{"compound": "Ti2ZnN", "space_group": "Cmcm", "method": "r2SCAN+rVV10, from the optical spectrum", "plasma energy of the free electrons [eV]": 3.10}
{"compound": "PdGeTe₄", "space_group": "P2/m, No. 10", "method": "rev-vdW-DF2", "volume [Å³/atom]": 25.9}